DFT results

compound; space group; system; theory; remark; result
NbRu5; P-62m; -; HSE06; -; lowest optical-branch frequency at the BZ center (negative for an imaginary mode) 157.2 cm⁻¹
IrPt2Cu; Pmmm, orthorhombic; -; SevenNet-0 (machine-learned potential); doubtful: it relaxed to a cell whose proportions differ from the given one's by over 8%; lowest optical-branch frequency at the BZ center (negative for an imaginary mode) 70.55 cm⁻¹
Sr3Bi2Se6; R-3m, rhombohedral; -1.5% axial strain along [1-100] at fixed cross-section; MACE-MPA-0+D3(BJ) (machine-learned potential); -; lowest optical-branch frequency at the BZ center (negative for an imaginary mode) 27.28 cm⁻¹
ZrTiZn; I4mm, tetragonal; -; MS-B86bl; -; theoretical E_g 0.00 eV
Cs2MnF2Cl4; I4/mmm; -; HSE06; -; "a 7.119 Å; c 10.38 Å; crystallographic density D_x 3.160 g/cc; mean NN distance 2.420 Å; mean separation ⟨d⟩ between cesium and its 12 closest neighbors 3.631 Å"
BSi2As; I-42d, tetragonal; -; r2SCAN0; -; average volume per atom 16.0 Å³/atom
TaPtZn2; P4mm; -; PBEsol; -; "mean density of states in a window of roughly ±0.2 eV centred on E_F 0.324 states/eV per atom; avg. Fermi velocity v_F 5.340 10⁵ m/s; modulus of rigidity (Hill average) 76.69 GPa; Young's modulus (Voigt–Reuss–Hill average) 199.4 GPa; single-crystal elastic constant C11 294.4 GPa; single-crystal elastic constant C12 93.56 GPa"
BiSbTe2Br2; Pm, monoclinic; -; HSE06+D3(BJ); -; "highest Gamma-point phonon wavenumber of the calculated cell 186.0 cm⁻¹; mixing enthalpy with respect to P21/m SbTeBr and P21/m BiTeBr -0.495 meV per atom"
ordered Mg0.5Zn0.5S0.5Se0.5; P63mc, hexagonal; external pressure of 4 GPa; PET-OMat-S (machine-learned potential); -; "lattice thermal conductivity (κ_xx + κ_yy + κ_zz)/3 at 300 K 10.21 W m-1 K-1; lattice thermal conductivity κ_⊥ (normal to c) at 300 K 11.89 W m-1 K-1; lattice thermal conductivity κ_L along c at 300 K 6.846 W m-1 K-1; mean phonon thermal conductivity κ_ph at 300 K, excluding phonon-isotope scattering 10.61 W m-1 K-1"
LiNb3O8 (lithium triniobate); C2/c, monoclinic; -; PBEsol; -; effective mass of electrons 1.41 m_e
ordered Cs0.25Rb0.25K0.5I; P2/m, monoclinic; -; HSE06; -; "a 9.042 Å; unit-cell parameter b 5.215 Å; c 9.076 Å; crystallographic density D_x 3.307 g/cc; mean NN distance 3.637 Å; interaxial angle β in the conventional cell 109.4 °"
Nb3WB4; Cm, monoclinic; -; optB88-vdW; -; theoretical E_g 0.00 eV
LaFe2Si2; I4/mmm; -; WC; -; average volume per atom 15.8 Å³/atom
TiNbSi3C5; P3m1, trigonal; -; SevenNet-0 (machine-learned potential); -; average volume per atom 11.7 Å³/atom
BaMg3O4; Cmmm, orthorhombic; -; LDA; without LO-TO splitting; ω_max(Γ) 592 cm⁻¹
HfPdAgAl; F-43m, cubic; in the HfPdAgIn lattice; PBEsol; -; "mean density of states in a window of roughly ±0.2 eV centred on E_F 0.423 states/eV per atom; avg. Fermi velocity v_F 5.181 10⁵ m/s; Drude ħω_p (rms average over x, y and z) 4.213 eV; direction-averaged ρλ 15.57 10⁻¹⁶ Ω m²"
Cs2SCl6; Fm-3m, cubic; -; PBEsol; -; "lowest optical-branch frequency at the BZ center (negative for an imaginary mode) 50.72 cm⁻¹; mean clamped-ion dielectric constant 3.547; zero-frequency electronic refractive index (directional average) 1.883; linear birefringence (e-ray index minus o-ray index) 0.000"
Pb2HgS3; Cmcm, orthorhombic; -; PET-MAD-S 1.6 (machine-learned potential); -; lowest optical-branch frequency at the BZ center (negative for an imaginary mode) -39.20 cm⁻¹
MnPt5; Cmmm; -; r2SCAN; -; lowest optical-branch frequency at the BZ center (negative for an imaginary mode) 93.49 cm⁻¹
Ti2CoPtNi2Zn2; C222, orthorhombic; -; PBEsol; -; bulk modulus B 194 GPa
RuPt5; Cmmm, orthorhombic; -; PBEsol; -; "mean density of states in a window of roughly ±0.2 eV centred on E_F 1.535 states/eV per atom; modulus of rigidity (Hill average) 106.1 GPa; Young's modulus (Voigt–Reuss–Hill average) 284.4 GPa; Poisson's ratio ν_H in the Hill approximation 0.340; polycrystalline longitudinal sound velocity 4.656 km/s; S-wave velocity of the polycrystalline material 2.291 km/s"
α-PbO2-type germanium dioxide; -; (001) biaxial strain, ε = +0.75%; PBEsol; -; "total energy per atom referenced to zero strain 1.378 meV per atom; half-trace of the in-plane stress tensor (compression negative) 3.144 GPa"
Sn3InO; Pm-3m, cubic; (001) biaxial strain, ε = -2%; r2SCAN; -; "mean density of states in a window of roughly ±0.2 eV centred on E_F 0.406 states/eV per atom; half-trace of the in-plane stress tensor (compression negative) -2.387 GPa"
La2Ni; I4/mcm, tetragonal; -; HSEsol; -; mean density of states in a window of roughly ±0.2 eV centred on E_F 0.882 states/eV per atom